r²SCAN+rVV10 run on α-cristobalite SiO2(101) with 4.9 single silanols per nm², band of the symmetric C-H stretch of CH2 bonded to two C (2 modes per cell) at the reacting site after the step O-H* + SiMe3(NC4H8) → O-SiMe2(NC4H8)* + CH4, 1.6 nm² cell (remark: the product may have lower forms) finished: mean length of the stretching bonds = 1.092 Å, Cartesian force constant between the bond's two atoms (along the bond) = 30.2 eV/Å²
rev-vdW-DF2 run on amorphous InGaZnO4 with 6.9 OH per nm², band of the Ga-O stretch of O bonded to Ga, In and Sn (mixed with the Sn-O stretch of O bonded to Ga, In and Sn; one mode per cell) at the reacting site before the step O-SnMe3* + H2O → O-SnMe2(OH)* + CH4 (earlier: SnMe4 binds at O-H and loses Me as CH4), 1.2 nm² cell (remark: one small patch, and a learned potential made the glass) finished: mean length of the stretching bonds = 1.862 Å
r²SCAN+rVV10 run on a-HfO2 (6.7 OH/nm²), band of the symmetric C-H stretch of CH3 bonded to Si (3 modes per cell) at the reacting site after the step O-H* + SiMe3(NMe2) → O-SiMe3* + HNMe2, in-plane cell area of 1.2 nm² (remark: one small patch, and a learned potential made the glass; the product may have lower forms) finished: mean length of the stretching bonds = 1.095 Å, Cartesian force constant between the bond's two atoms (along the bond) = 29.7 eV/Å²
DFT (PBEsol) run on β-Si3N4(0001) with 6.0 NH2 and 6.0 NH per nm², band of the C-C stretch of CH3 bonded to C (mixed with the wag of CH2 bonded to C and Si; one mode per cell) at the reacting site after the step N-H* + Si(nPr)(OMe)3 → N-Si(nPr)(OMe)2* + MeOH, 1.5 nm² cell (remark: the product may have lower forms) finished: mean length of the stretching bonds = 1.522 Å
rev-vdW-DF2 run on bare Mo(110) surface, band of the antisymmetric C-H stretch of CH3 bonded to N (2 modes per cell) at the reacting site after the step NMe2* → NMe* + CH3* (earlier: NMe2 is adsorbed alone), in-plane cell area of 1.1 nm² (remark: the product may have lower forms) finished: mean length of the stretching bonds = 1.105 Å
DFT (PBEsol) run on fully passivated Si(100)-2×1 with one NH2 on each dimer atom along one side of the row and one H on each along the other, band of the Si-N stretch of NH2 bonded to Si (3 modes per cell) at the reacting site after the step N-H* + MoO2Cl2 → N-MoO2Cl* + HCl, in-plane cell area of 1.2 nm² (remark: the product may have lower forms) finished: mean length of the stretching bonds = 1.752 Å
rev-vdW-DF2 run on fully passivated Ge(100)-2×1 with one SH on each dimer atom along one side of the row and one H on each along the other, band of the Ge-S stretch of SH bonded to Ge (3 modes per cell) at the reacting site before the step S-H* + Hf(NMe2)4 → S-Hf(NMe2)3* + HNMe2, in-plane cell area of 1.3 nm² finished: mean length of the stretching bonds = 2.268 Å